DFT (LDA) gives CsLi2AuS2 in C2/m (remark: doubtful: it includes the strain energy of another functional's geometry) an E_form of -0.92 eV/atom.